DFT results

crystal & space group & case & theory & remark & result & experiment \\
\hline
InGaBP3 & P63mc & - & r²SCAN+rVV10 & - & ΔEf -0.10 eV/atom & - \\
CeFeGe3 & I4mm & at 2.5 GPa & r²SCAN+rVV10 & doubtful: the average over energy may be far from the value at the Fermi level itself, and can even change the other way & D(E) averaged from about 0.2 eV below to about 0.2 eV above EF 0.807 states/eV per atom & - \\
NiCuIn & F4̄3m, #216 & on the lattice of NiAuIn & PBEsol & - & D(E) averaged from about 0.2 eV below to about 0.2 eV above EF 0.555 states/eV per atom; mean magnitude of the group velocity on the Fermi surface 6.711 10⁵ m/s; max. atomic spin moment ms 0.000 μB; direction-averaged Drude plasma frequency 6.447 eV; orientation-averaged ρλ product 8.633 10⁻¹⁶ Ω m² & - \\
MoIr₃ & P6₃/mmc, #194 & -0.75% biaxial strain in the (0001) plane & HSE06 & - & min. optical phonon freq. at Γ (imag. as negative) 107.8 cm⁻¹ & - \\
AlB₂N₂P & I4̄m2, #119 & at 20 GPa & LDA & - & calculated min. direct gap 1.126 eV & - \\
PbGeO₄ & P4̄2₁m, #113 & - & PET-OMAD-S (machine-learned potential) & - & C44 63.23 GPa; Voigt-Reuss-Hill Poisson ratio ν_VRH 0.309 & - \\
Pb3SnSe4 & R-3m & -3% biaxial strain in the (0001) plane & PBEsol & without LO-TO splitting & maximum zone-center phonon frequency (no LO-TO splitting) 163 cm⁻¹ & - \\
AgZnAlTe₃ & Cm, #8 & - & PBEsol & - & calculated energy band gap 0.65 eV & - \\
In₄Al₃P₆Sb & Cm, #8 & - & HISS+SOC & - & calculated min. direct gap 2.144 eV & - \\
Rb₄KH₅ & R3̄m, #166 & -2% biaxial strain in the (0001) plane & r2SCAN & - & strain energy Es 1.682 meV per atom; average in-plane normal stress (+ tensile, − compressive) -0.530 GPa & - \\
TiRuFeGe & F4̄3m, #216 & -1.5% uniaxial strain along [001] & PBEsol & - & average volume per atom 12.6 Å3/atom & - \\
Cd₂PtAg & P4/mmm, #123 & on the lattice of Mg2PtAg & r²SCAN-L & doubtful & mean magnitude of the group velocity on the Fermi surface 7.928 10⁵ m/s & - \\
YAsO2F2 & P-4m2 & - & optB88-vdW & - & average volume per atom 13.1 Å3/atom & - \\
CsK₃Zn₂Se₄ & Cm, #8 & - & r²SCAN+rVV10+SOC & - & ΔEf -1.22 eV/atom & - \\
AlBNAs & Pmm2, #25 & on the lattice of AlBNP & r²SCAN+SOC & - & D(E) averaged from about 0.2 eV below to about 0.2 eV above EF 0.153 states/eV per atom; mean magnitude of the group velocity on the Fermi surface 9.115 10⁵ m/s & - \\
stannic oxide (SnO₂) & P3₂21, #154 & - & LDA & - & average electronic part of the relative permittivity 3.776; direction-averaged n(0) 1.943; linear birefringence (e-ray index minus o-ray index) 0.041 & SnO2 (P42/mnm): electronic permittivity = 4.1 (approximate value); SnO2 (cassiterite, P42/mnm): size of the birefringence = 0.096 (at 589 nm, mean value, natural mineral); SnO2 (rutile, P42/mnm): refractive index = 2.006 \\
ZnNi5V4O16 & C2/m & - & HSE06 & - & magnetic moment 0.38 μ_B/atom & - \\
Nb₈Tl & Fmmm, #69 & - & PBEsol & - & min. optical phonon freq. at Γ (imag. as negative) 70.38 cm⁻¹ & - \\
SrHgSn & P6₃mc, #186 & - & PET-OMat-S (machine-learned potential) & - & ΔEf -0.56 eV/atom & - \\
PbLa₂TiO₆ & R3̄, #148 & - & SevenNet-0 (machine-learned potential) & - & Hill shear modulus 36.16 GPa; Hill Young's modulus EH 96.52 GPa; C11 194.3 GPa; C12 104.9 GPa; C13 44.46 GPa; C33 135.5 GPa & - \\
ScBiAl₂O₆ & R3, #146 & - & PBEsol & - & incompressibility 169 GPa & - \\
ZrAg₂ & I4/mmm, #139 & on the lattice of YAg2 & r2SCAN & - & min. optical phonon freq. at Γ (imag. as negative) 95.25 cm⁻¹ & - \\
GaAl₅As₆ & P4̄m2, #115 & - & HSE06 & - & calculated energy band gap 2.10 eV & - \\
Y₃AuZn₂ & P4/mmm, #123 & - & HISS & without LO-TO splitting & maximum zone-center phonon frequency (no LO-TO splitting) 160 cm⁻¹ & - \\
Fr₆Se₂IBr & P6̄m2, #187 & +2% biaxial strain in the (0001) plane & r2SCAN & - & cell length a 8.872 Å; theoretical density 4.639 g cm⁻³; average nearest-neighbor distance 3.643 Å; minimum first-shell distance around Br 4.436 Å; maximum distance from Br to its first-shell neighbors 4.436 Å & - \\
Zr2SnSe5Te & Cm & - & r²SCAN+D3(BJ) & - & average volume per atom 27.3 Å3/atom & - \\
CuGa₂AsS₂ & I4̄m2, #119 & - & SCAN & - & calculated energy band gap 0.33 eV & - \\
Mg4GeSe5 & I4/m & +1.5% biaxial strain in the (001) plane, other dimensions held & r2SCAN & - & min. optical phonon freq. at Γ (imag. as negative) -67.33 cm⁻¹; average electronic part of the relative permittivity 9.504; direction-averaged n(0) 3.083 & - \\
Hg₂OS & Cm, #8 & - & SevenNet-l3i5 (machine-learned potential) & - & Hill shear modulus 11.06 GPa; Hill Young's modulus EH 31.46 GPa; Voigt-Reuss-Hill Poisson ratio ν_VRH 0.422; longitudinal wave speed cL in a polycrystal 3.143 km/s; isotropic aggregate VS 1.156 km/s; elastic Debye temperature θD 138.4 K & - \\
InHCl₂ & R3̄m, #166 & - & LDA & - & static dielectric constant ε0 21.7 & - \\
ZrRhPdAg & Pmmm, #47 & - & PBEsol & - & ΔEf -0.59 eV/atom & - \\
SrCaMgS₃ & C2/c, #15 & - & r²SCAN+SOC & - & mh* (harmonic average over directions) 0.585 m_0 & - \\